PBEsol on HSE06 geometries run on β-Si3N4, oxygen interstitial defect paired with carbon incorporated on the nitrogen sublattice, charge +2, spin 1/2, on the N site with 3 Si at a mean 1.73 Å, about C1 symmetry, nucleus: N with 1 C at 1.46 Å and 3 Si at 1.92 to 1.94 Å, 1.46 Å from the atom with the most spin finished: isotropic ¹⁴N hyperfine coupling a = -2.45 MHz, axial ¹⁴N hyperfine coupling b (A∥ = a + 2b) = 2.35 MHz, quadrupole coupling eQVzz/h of ¹⁴N = 1.93 MHz, net spin on the atom (in its Voronoi cell) = 0.048 electrons
r²SCAN on HSE06 geometries run on Si2N2O in Cmc21, Cu on Si's site, charge 0, spin 3/2, about C1 symmetry, nucleus: N with 2 Si at 1.68 to 1.69 Å and 1 Cu at 1.87 Å, 1.87 Å from the atom with the most spin (remark: in a test radical the isotropic part was over 25% off the all-electron value) finished: isotropic ¹⁴N hyperfine coupling a = 10.8 MHz, axial ¹⁴N hyperfine coupling b (A∥ = a + 2b) = 4.14 MHz
PBEsol on HSE06 geometries run on wurtzite AlN, aluminum-site vacancy paired with oxygen incorporated on the nitrogen sublattice, charge +1, spin 3/2, about Cs symmetry, nucleus: N with 4 Al at 1.89 Å, 2.87 Å from the atom with the most spin, mean of 2 alike (remark: a state with opposed spins is lower; the ground state is unsure) finished: isotropic ¹⁴N hyperfine coupling a = 0.96 MHz, axial ¹⁴N hyperfine coupling b (A∥ = a + 2b) = 1.11 MHz, quadrupole coupling eQVzz/h of ¹⁴N = 0.31 MHz, net spin on the atom (in its Voronoi cell) = 0.062 electrons
PBEsol on HSE06 geometries run on wurtzite GaN in P63mc, cobalt interstitial defect, charge +1, spin 1, about C3v symmetry, nucleus: N with 4 Ga at 1.94 to 1.96 Å, 5.55 Å from the atom with the most spin, mean of 3 alike finished: isotropic ¹⁴N hyperfine coupling a = 0.78 MHz, axial ¹⁴N hyperfine coupling b (A∥ = a + 2b) = 0.13 MHz, quadrupole coupling eQVzz/h of ¹⁴N = 0.08 MHz, net spin on the atom (in its Voronoi cell) = 0.005 electrons